When the reaction SiCl3* + H* → SiCl2* + HCl(g) (elimination from an adsorbed fragment; the group's Cl leaves with the other site's H, and its Si atom bonds to that site) at two neighbouring rebonded atoms at a step's foot (Si-SiCl3 and Si-H) on stepped silicon (001)-(2×1) surface, rebonded SB edge structure, all other surface sites capped by H (4.73 nm² cell) is calculated with RPBE//r2SCAN+rVV10 (remark: not checked against measurements), the reaction energy (to the separated products) is 1.55 eV.
When a zero-bias junction of FE Hf₀.₅Zr₀.₅O₂(001) (Pca2_1) with Ti-terminated TiN(111) on both sides (8 cation planes thick, ordered alloy, rock-salt TiN strained to fit the film, abrupt single-domain model, polarization counted from cubic fluorite, with Ru in place of the metal of the electrode's first plane at its top interface, polarized toward the top interface, planes counted from the interface that the polarization points away from) is calculated with r2SCAN+rVV10 (remark: not checked against measurements), the density of states at the Fermi level in cation plane 1 is 0.15 per eV per cation, the density of states at the Fermi level in cation plane 2 is 0.0056 per eV per cation, the density of states at the Fermi level in cation plane 3 is 0.00051 per eV per cation, the density of states at the Fermi level in cation plane 4 is 4.1e-05 per eV per cation, the density of states at the Fermi level in cation plane 5 is 1.3e-05 per eV per cation and the density of states at the Fermi level in cation plane 6 is 0.00014 per eV per cation.
We ran rev-vdW-DF2 on the reaction Rh(EtCp)(cod)* → Rh(EtCp)* + cod* on Rh(211) precovered with 7.9 NH per nm² (1.78 nm² cell, cod: 1,5-cyclooctadiene) (remark: this method missed its lab check on clean surfaces' barriers; the clean surface was searched harder than the layer; DFT didn't follow the whole path; it binds differently on the clean surface; the clean surface's value is doubtful) and found that its energy of the transition state less that on the clean surface, both relative to the gas is 3.68 eV.
When an O atom (bonded to 3 In and 1 Zn; 2.95 Å from the defect) at an O vacancy holding two H (charge 0; as two H on metals; the missing O was bonded to 2 In and 1 Zn; nearest metals Zn at 2.0 Å, In at 2.2 Å, In at 2.5 Å, Zn at 2.7 Å and In at 3.5 Å) in amorphous In-Zn oxide (In:Zn = 5:1) is calculated with LAK on r2SCAN geometries (remark: such values missed their lab check; a learned potential made the glass; includes a lasting rearrangement of the glass), the quadrupole coupling C_Q of ¹⁷O is -3.04 MHz.
When F diffusion along the coincidence interface of Ru(0001) with Si-terminated 3C-SiC(111) (matched at 4:3 surface cells, rotated by 30°, SiC strained by 1.4% and 1.4%) is calculated with r2SCAN meta-GGA (remark: this method missed its lab check; an idealized interface; not relaxed in its magnetic state), the segregation energy from its most stable site in bulk Ru (negative if bound) is -3.04 eV.
When an O atom (bonded to 4 In; 2.50 Å from the defect) at interstitial H (charge +1; as a hydroxyl; nearest metals In at 2.4 Å, In at 2.7 Å, In at 2.7 Å, In at 2.8 Å and In at 2.8 Å) in amorphous form of In₂O₃ is calculated with HSE06 on r2SCAN geometries (remark: such values missed their lab check; a learned potential made the glass), the quadrupole coupling C_Q of ¹⁷O is -3.24 MHz.
When the reaction Mo5Si3(s) + Mo(CO)6(g) → 3 SiO2(s) + 6 MoC(s) is calculated with RPBE//rev-vdW-DF2 (remark: this method missed its lab check, putting depositions too far uphill), the electronic reaction energy is -11.54 eV, the reaction free energy with each gas at 1 bar (200 °C) is -9.47 eV, the reaction free energy with each gas at 1 bar (300 °C) is -9.02 eV and the reaction free energy with each gas at 1 bar (400 °C) is -8.58 eV.
When HF₂⁻-mediated Hf–O bond cleavage in the HfF₃-OSi(OH)₃ cluster model of hafnium silicate in aqueous solution (3 further explicit waters, etchant at 1 mol/L, a path on which the metal first binds the new group) is calculated with PBE0-D3(BJ)/SMD//B3LYP-D4 (remark: this method missed its lab check; includes the metal's uptake of water; the metal may hold too few waters; forms with a further bridge, which can be much lower, were left out), the Gibbs energy of the fourth transition state relative to the separated reactants (Hf-O breaks, 25 °C) is -88.3 kJ/mol.
When a gain peak (mostly the C-O stretch of CO bonded to Mo; the 3rd highest in wavenumber of 4 such) in the infrared difference spectrum (after less before, reacting groups only, field normal to the surface, 20 cm-1 line width) of the step Mo(CO)6 → Mo(CO)5* + CO on α-cristobalite SiO₂(101) slab bearing 4.9 single silanols (≡Si-OH) per square nanometer of surface (1.6 nm² cell) is calculated with r2SCAN+rVV10 (remark: such values missed their lab check in r2SCAN+rVV10; the product may have lower forms), the harmonic wavenumber is 2001 cm-1.
When substitutional Ca on the Y site paired with substitutional F on the O site in cubic yttrium oxide (in its lowest form at each charge) is calculated with HSE06 hybrid DFT (remark: the supercell may bias an open shell's anisotropy; not checked against measurements), the transition level above the valence band top at a hydrostatic volume change of -1.5% (0/-1) is 5.442 eV, the transition level above the valence band top at a hydrostatic volume change of +1.5% (0/-1) is 5.368 eV, the transition level above the valence band top at -2% biaxial strain in the (001) plane in the most favourable orientation (0/-1) is 5.429 eV, the transition level above the valence band top at +2% biaxial strain in the (001) plane in the most favourable orientation (0/-1) is 5.313 eV, the transition level above the valence band top at -1% strain under uniaxial stress along [110] in the most favourable orientation (0/-1) is 5.405 eV and the transition level above the valence band top at +1% strain under uniaxial stress along [110] in the most favourable orientation (0/-1) is 5.381 eV.
When Cᵢ migration in hexagonal rhenium in P6₃/mmc (at the highest saddle for diffusion in three dimensions, C next to 4 Re) is calculated with r2SCAN meta-GGA (remark: rough, from a coarse k-mesh), the relaxation volume is 10.1 Å³.
When substitutional Ru on the Si site in 4H-silicon carbide (on the hexagonal site of Si, net spin 1 μB at charge +1 and 0 μB at charge 0) is calculated with HSE06 + one-dimensional multiphonon theory (remark: such values missed their lab check badly, and real capture can be far faster), the direct multiphonon capture cross-section at 300 K (hole capture at charge 0) is 6.8e-19 cm², the direct multiphonon capture cross-section at 150 K (hole capture at charge 0) is 8.5e-19 cm², the direct multiphonon capture cross-section at 450 K (hole capture at charge 0) is 7.2e-19 cm², the direct multiphonon capture coefficient at 300 K (hole capture at charge 0) is 6.3e-12 cm³/s and the activation energy of the capture cross-section near 300 K (hole capture at charge 0) is 0.00 eV.